r2SCAN+rVV10 gives the reaction [C5H7O2]* + MoO2Cl2 → Cl* + [C5H7O2]MoO2Cl* at a full inhibitor layer of acetylacetone (enol) (bound by Hacac → C5H7O2* + ½ H2; 2.7 per nm²) on bare (110) face of tungsten (simulation cell cross-section 1.48 nm²) (remark: an unconfirmed saddle) a net Bader charge of the reacting W atom at the TS of 0.25 e, a net Bader charge of the reacting O atom at the TS of -1.14 e, a net Bader charge of the reacting Mo atom at the TS of 2.40 e and a net Bader charge of the reacting Cl atom at the TS of -0.63 e.